Computed values

[HSE06] 4H-SiC, B at the C position next to the C vacancy, kk configuration on C sites, total magnetic moment 0 μ_B for q = +1 and 1 μ_B for q = 0 (remark: such values missed their lab check): spectral width of the emission at T = 0 K (e⁻ capture, initial q = +1) = 0.34 eV, emission linewidth at 0 K for hole capture by the 0 charge state = 0.42 eV
[HISS] ordered Hf₀.₅Zr₀.₅O₂ (Pc), oxygen divacancy, on the O site with 2 Hf + 1 Zr neighbours at a mean 2.11 Å and the O site with 2 Hf + 2 Zr neighbours at a mean 2.19 Å, net spin 1 μB at charge +3 and 0 μB at charge +2, metastable configuration at charge +3 (remark: one charge is never the lowest (negative U); the pair isn't bound at some charges; the host also self-traps holes; such values missed their lab check): emission linewidth at 0 K for hole capture by the +2 charge state = 0.51 eV